Si-H bond cleavage in SiH₂(GeH₃)-H, a SiGe cluster model, by aqueous HF with H₃O⁺, 1 M pre-complexed etchant, +3 explicit H2O, direct reaction, no adduct formed by PBE0-D3(BJ)/SMD//B3LYP-D4 (remark: this method missed its lab check) => relative Gibbs energy of the pre-reactive complex (25 °C, separated reactants as zero) 27.7 kJ mol⁻¹, ΔG_TS relative to the free reactants at 25 °C (Si–F formed, Si–H broken, 3 H transferred) 94.3 kJ mol⁻¹, ΔG of the product complex vs. separated reactants (25 °C) -31.2 kJ mol⁻¹
amorphous Ga2O3, reaction Ga-O + HBr → Ga-Br + H-O of one molecule with one Ga-O bond, at one 2.01 Å bond picked as typical, with the attacked Ga bonded to 6 O, and the leaving O to 3 Ga at angles of 112° and 136° to the bond by PBE0-D3(BJ) on r2SCAN+rVV10 geometries (remark: the same calculation in r2SCAN+rVV10 missed its lab check on reaction energies; a learned potential made the glass; other bonds change too; the search is unsure in glasses with a metal; the molecule falls apart with no barrier; includes a lasting rearrangement of the glass) => reaction energy ΔE referenced to the isolated molecule and the bare glass, negative if favorable 1.79 eV
amorphous phase of In-Ga-Zn-O with 3:2:1 cation stoichiometry, In atom (bonded to 6 O; 3.47 Å from the defect) at an O vacancy with one H 6.8 Å away (charge +1; as H on metal; the missing O was bonded to 2 In, 1 Ga and 1 Zn; the metals nearest to the vacant site are Zn at 1.9 Å, In at 1.9 Å, Ga at 2.3 Å, In at 2.5 Å and In at 3.4 Å) by HSE06 on r2SCAN geometries (remark: such values missed their lab check, which had only other elements; a learned potential made the glass; includes a lasting rearrangement of the glass; the sign means little, as η is near 1) => quadrupole coupling constant C_Q of ¹¹⁵In 229 MHz
amorphous HfO₂/amorphous InGaZn₄O₇ heterostructure, O atom (bonded to 1 In at 2.00 Å, 1 Hf at 2.00 Å and 1 Zn at 2.04 Å; bonded to the added In; 1.2 Å into the amorphous HfO2 from the interface) at In on Hf's site (charge -1; 0.6 Å into the amorphous HfO2 from the interface) in a stack by HSE06 ΔSCF (remark: atoms' shifts narrowly missed their lab check; one small model of the interface) => E_B − ⟨E_B⟩ for O 1s (average taken inside the amorphous HfO₂ without the defect) -0.84 eV
gallium substituting for hafnium near the interface of amorphous HfO₂ on amorphous In₃GaZn₂O₈, interface 2, depth 5.8 Å into a-HfO₂, 6 oxygen neighbors by r2SCAN (remark: one site in one model; a metastable level in HSE06; the same calculation in HSE06 missed its lab check) => (0/-1) charge transition level above the VBM of amorphous In₃GaZn₂O₈ 0.25 eV
Nb at the symmetric [1-100] tilt grain boundary with (11-21) boundary plane in hcp Ru, one segregated atom for every 0.84 nm² of boundary by PBEsol (remark: only its sign in r2SCAN was checked against measurements) => effect of solute on work of separation, per solute atom, Rice-Wang (positive = cohesion-enhancing, negative = embrittling), without solute rearrangement to other surface sites -0.29 eV
transition state of the gas-phase protolysis Rh(C2H4)2Cp + PH3 → Rh(C2H4)2(PH2) + CpH, S = 0 pathway by ωB97X-D3(BJ) => H-C distance (forming bond) 1.34 Å, Mayer bond order of the incipient H···C bond 0.49
amorphous phase of In-Ga-Zn-O with 5:1:6 cation stoichiometry, Zn atom (bonded to 4 O; 3.45 Å from the defect) at an O vacancy holding one H (charge +1; as H on metal; the missing O was bonded to 3 In; nearest metals In at 2.1 Å, In at 2.3 Å, In at 2.5 Å, Zn at 3.4 Å and In at 3.5 Å) by LAK on r2SCAN geometries (remark: such values missed their lab check; a learned potential made the glass) => ⁶⁷Zn quadrupolar coupling constant C_Q 19.2 MHz
a-Ga-Zn-O (cation ratio Ga:Zn = 2:1), O atom (bonded to 2 Ga and 1 Zn; 2.46 Å from the defect) at interstitial H (charge +1; as a hydroxyl; nearest metals Ga at 2.3 Å, Zn at 2.4 Å, Ga at 2.5 Å, Ga at 2.5 Å and Zn at 2.6 Å) by HSE06 on r2SCAN geometries (remark: such values missed their lab check; a learned potential made the glass) => ¹⁷O quadrupole coupling constant (C_Q) 5.53 MHz
clean rutile TiO₂(110) slab, ordered monolayer of the thiol C11H24OS (R-SH → RS* + H*, R = 11-hydroxyundecyl, H* on a surface anion) by BEEF-vdW on rev-vdW-DF2 geometries (remark: not checked against measurements; sensitive to the slab's thickness; a small difference, which magnifies errors; at one density or more, not every molecule is bonded to the surface; at one density or more, protons moved, so the layer isn't quite the equation's product) => reaction energy ΔE_r per molecule inserted into the monolayer (from 3.49 to 5.23 molecules/nm², negative if downhill) -1.0 eV
gaseous SiMe2(NiPr2), name: (diisopropylamido)dimethylsilicon by binary-encounter-Bethe (BEB) theory on G0W0 levels//ωB97X-D3(BJ) (remark: not checked against measurements) => total EI cross section (8 eV) 0.295 Å², total EI cross section (10 eV) 0.874 Å², total EI cross section (12 eV) 1.74 Å², total EI cross section (15 eV) 4.71 Å², total EI cross section (20 eV) 11.8 Å², total EI cross section (30 eV) 21.7 Å²
planar-constrained hexagonal h-BeO with 8.33% of the cations replaced by Mg, fully relaxed Be₄₄Mg₄O₄₈ supercell, one special quasi-random structure by HSE06 on r2SCAN+rVV10 geometries (remark: not checked against measurements) => total energy difference with respect to the wurtzite phase 249.1 meV per formula unit
rutile TiO₂ supercell (16 formula units) with 1 In substituting for Ti and 1 F for O, minimum-energy configuration among those examined, no residual stress, sp. gr. Cm, rutile parent-cell axes (a ≤ b) by PBEsol (remark: the same calculation in PBEsol on the r2SCAN+rVV10 structure missed its lab check) => electronic contribution to the permittivity along a 6.80, bb component of the electronic dielectric tensor 6.80, cc component of the high-frequency dielectric tensor ε_∞ 8.14
monoclinic HfO2 in P21/c, Zr on Hf's site next to Zr on Hf's site, net spin 0 μB at charge 0 and 1 μB at charge -1 by r2SCAN (remark: one charge would lose its carrier to a band; this method missed its lab check) => trap level E_t − E_v (0/-) 4.61 eV, trap depth E_c − E_t (0/-) -0.02 eV
the aqueous cleavage of the Ga-O bond of GaCl2(H2O)-OGa(OH)2(H2O) (a cluster model of Ga2O3) by H3PO4, 3 further explicit waters, etchant at 1 mol/L, a path on which the metal first binds the new group by ωB97M-V/SMD//B3LYP-D4 (remark: this method missed its lab check; the change with temperature is unreliable; a structure keeps a stray imaginary mode; the metal has fewer neighbors than in many solids, so may react far more easily than its film; the metal may hold too few waters; ωB97M-V's barriers on metals are below measured ones; forms with a further bridge, which can be much lower, were left out) => Gibbs free energy barrier at 80 °C (largest rise from the reactants or any preceding minimum) 35.5 kJ mol⁻¹, base-10 logarithm of the per-bond Eyring rate in s⁻¹ at 80 °C and an etchant concentration of 1 mol L⁻¹ 7.6, Gibbs free energy barrier at 160 °C (largest rise from the reactants or any preceding minimum) 37.3 kJ mol⁻¹, base-10 logarithm of the per-bond Eyring rate in s⁻¹ at 160 °C and an etchant concentration of 1 mol L⁻¹ 8.5
(111) facet of CdF₂, reaction Cd* + 2 F* + pyridine(g) → Cd vacancy + CdF2(py)(g) (py = pyridine) at a top Cd atom (originally bonded to 7 F), surface unit cell of 1.50 nm² by ωB97M-V//r2SCAN+rVV10 (remark: not checked against measurements) => energy change of the overall reaction per etched atom 3.74 eV
formation of RhH(O)(PF₃)₃ and N₂ from RhH(PF₃)₃ and N₂O by gas-phase O-atom transfer by transition-state theory with Eckart tunneling on PBE0-D3(BJ)//ωB97X-D3(BJ) (remark: the same calculation in ωB97M-V missed its lab check on rates; needs a change of spin, so may be far slower; a far lower saddle may exist) => singlet-channel log₁₀[k_∞(100 °C)/(cm³ molecule⁻¹ s⁻¹)] -39.8, singlet-channel log₁₀[k_∞(200 °C)/(cm³ molecule⁻¹ s⁻¹)] -34.2, singlet-channel log₁₀[k_∞(300 °C)/(cm³ molecule⁻¹ s⁻¹)] -30.4, singlet-channel log₁₀[k_∞(400 °C)/(cm³ molecule⁻¹ s⁻¹)] -27.8
Al/W co-substituted Pca2₁ ZrO₂ (Al on 6.25% of cation sites, W on 3.12% of cation sites), stress-free, one Zr₂₉Al₂WO₆₄ SQS, homogeneous ferroelectric reversal along the tetragonal-mediated path by LDA (remark: not checked against measurements; the tetragonal structure is distorted) => switching barrier E_b 26.0 meV per formula unit, total energy change on polarization reversal with the dopant configuration frozen 9.6 meV per formula unit, c-axis spontaneous polarization, half the polarization change on switching 51.2 μC/cm²
Si-terminated Mo₅Si₃(110) under thermal ALD of Mo₅Si₃ with MoH2Cp2 and SiH₃Cl pulses in that sequence, doses: 10 Pa for 2 s then 100 Pa for 10 s, with 5 s purges by a mean-field microkinetic model on r2SCAN+rVV10//rev-vdW-DF2 (worse than guessing on published processes) (remark: this model missed its lab check; the model has no sink for the precursor's carbon, so any that stays limits growth; no growth of Mo5Si3; that may be false, as this functional puts deposition too far uphill) => net Mo GPC at 100 °C 0.00 atoms/nm², net Si GPC at 100 °C 0.00 atoms/nm²
amorphous In-Ga oxide (In:Ga = 1:5), Ga atom (bonded to 5 O at 1.91 to 2.05 Å), defect-free, quenched sample 3 by LAK on r2SCAN geometries (remark: such values missed their lab check; a learned potential made the glass) => ⁷¹Ga quadrupolar coupling constant C_Q 22.0 MHz
α-cristobalite SiO2(101) with 4.9 single silanols per nm², reaction Zr-O-H* + GaMe3 → Zr-O-GaMe2* + CH4 (next cycle's ligand exchange; following O-H* + ZrCl4 → O-ZrCl3* + HCl and then O-ZrCl3* + H2O → O-ZrCl2(OH)* + HCl and then O-ZrCl2(OH)* + H2O → O-ZrCl(OH)2* + HCl and then O-ZrCl(OH)2* + H2O → O-Zr(OH)3* + HCl; the grafted Zr is bonded to one O and one OH of the surface), 1.63 nm² cell by r2SCAN+rVV10 => product bond length r(Ga–O) for the newly formed bond 1.88 Å
a-Al₂O₃ (7.2 F/nm²), Cl atom (bonded to Si; one of 2 alike) of intact adsorbed SiHCl3, 0.90 nm⁻² coverage by PBEsol ΔSCF on r2SCAN+rVV10 geometries (remark: not checked against measurements; one small patch, and a learned potential made the glass; the surface is metastable, as it has a lower form; at best metastable, as a reacted form is lower) => Cl 2p3/2 BE shift (reference: Cl attached to Si in SiHCl₃ vapor) -0.11 eV
fourth transition state for breaking the Si-O bond of Si(OSiH₃)F₂-OSiH₃ by HF₂⁻ in water, with Si(OSiH₃)F₂-OSiH₃ as a cluster model of SiO₂, 4 further explicit waters, etchant at 1 mol/L, associative path; at this point: Si-O breaks by B3LYP-D4/C-PCM => Si–O(leaving group) distance 2.580 Å, magnitude of the imaginary wavenumber 67 cm⁻¹
a-Ga-Zn-O (cation ratio Ga:Zn = 1:5), O atom (bonded to 1 Ga and 3 Zn at 1.86 to 2.20 Å), no defects, quench #5 by LAK on r2SCAN geometries (remark: such values missed their lab check; a learned potential made the glass) => ¹⁷O quadrupole coupling constant (C_Q) -2.45 MHz
otherwise bare (10-10) surface of β-Si₃N₄ with 1.5 H adatoms per nm², surface unit cell of 1.32 nm² by HSE06//r2SCAN+rVV10 => ΔE_vac vs. the unmodified surface (referenced to the potential deep in the slab) -0.34 eV
the aqueous cleavage of the Sn-N bond of Sn(OH)3-NHSn(OH)3 (a cluster model of the oxidised surface of a nitride of Sn) by acid hydrolysis with H3O⁺, 3 further explicit waters, etchant at 1 mol/L, hydrolysis by ωB97M-V/C-PCM//B3LYP-D4 (remark: this method missed its lab check; rough, as its top isn't a saddle; the metal has fewer neighbors than in many solids, so may react far more easily than its film; the metal may hold too few waters; ωB97M-V's barriers on metals are below measured ones; forms with a further bridge, which can be much lower, were left out) => Gibbs free energy barrier at 25 °C (largest rise from the reactants or any preceding minimum) 69.6 kJ mol⁻¹, base-10 logarithm of the per-bond Eyring rate in s⁻¹ at 25 °C and an etchant concentration of 1 mol L⁻¹ 0.6
a single Pt adatom on Rh(111) under 1.5% of biaxial tension by transition-state theory on r2SCAN+rVV10 with PBEsol's prefactor (remark: not checked against measurements; the slab's magnetism may be an artefact) => per-path rate constant for hopping in the lowest-barrier direction at 25 °C 8.2e+08 s⁻¹, per-path rate constant for hopping in the lowest-barrier direction at 100 °C 3.7e+09 s⁻¹, per-path rate constant for hopping in the lowest-barrier direction at 250 °C 2e+10 s⁻¹, per-path rate constant for hopping in the lowest-barrier direction at 400 °C 5.3e+10 s⁻¹
GaN, sulfur on the nitrogen site next to a nitrogen vacancy (S(N)–V(N)), charge +1, spin 1/2, about C1 symmetry, nucleus: Ga with 3 N at 1.93 to 1.95 Å, with the most spin by PBEsol on HSE06 geometries (remark: the isotropic part lacks core polarization) => gallium-69 contact hyperfine constant 599 MHz, dipolar hyperfine coupling T(⁶⁹Ga) (A∥ = A_iso + 2T) 30.8 MHz
bare Mo(110), surface Mo atom (bonded to 10 Mo, and to O and S of the adsorbate; 0.1 Å above the adsorbate-free surface's top heavy atom; one of 2 alike) beside reacted SO2 (split into 2 × O (on Mo) and S (on Mo)), coverage 0.89 per nm² by r2SCAN ΔSCF on r2SCAN+rVV10 geometries (remark: other products may be lower) => binding energy of the Mo 3d5/2 photoemission line (zero at the Fermi level, calibrated using one measured line) 228.02 eV, Mo 3d5/2 CLS relative to the substrate component 0.13 eV, ΔBE_initial(Mo 3d5/2) vs. substrate peak 0.28 eV, screening component of the substrate-referenced molybdenum 3d5/2 binding-energy shift -0.15 eV
a single Na adatom on Fe(100) by RPBE => adatom–Fe bond length (shortest) at the lowest-barrier diffusion transition state 2.98 Å, transition-state height above the clean surface's topmost atom, for the lowest-barrier hop 2.66 Å, net atomic charge from Bader analysis at the saddle of the easiest hop 0.69 e, absolute value of the Hirshfeld-projected spin moment on the adatom, easiest-hop TS 0.08 μ_B
reaction Hf(cyclo[CCHCHCHCH])(N(CH3)2)3* → Hf(N(CH3)2)3* + cyclo[CCHCHCHCH]* on Si-terminated HfSi(210) (axes b < c < a) by harmonic transition-state theory on optB88-vdW//rev-vdW-DF2 (remark: the same calculation in rev-vdW-DF2 missed its lab check on barriers; an adsorbate's ring lies on the surface, and has nearly left its metal) => decadic logarithm of the forward rate coefficient in s⁻¹ at 200 °C 2.2, decadic logarithm of the forward rate coefficient in s⁻¹ at 300 °C 3.9, decadic logarithm of the forward rate coefficient in s⁻¹ at 400 °C 5.1
a-Ga-Zn-O (cation ratio Ga:Zn = 5:1), Ga atom (with a share of the trapped electrons; neighbours O at 1.85, 1.94, 2.01 and 2.19 Å; nearest metal Ga at 2.49 Å; 1.51 Å from the defect) at an O vacancy (charge 0; the missing O was bonded to 3 Ga; nearest metals Ga at 1.5 Å, Ga at 1.5 Å, Ga at 2.0 Å, Ga at 3.2 Å and Zn at 3.3 Å) by HSE06 ΔSCF on r2SCAN geometries (remark: not checked against measurements; a learned potential made the glass) => core-electron binding energy shift ΔCEBE of Ga 2p from the Ga mean in the defect-free film -0.76 eV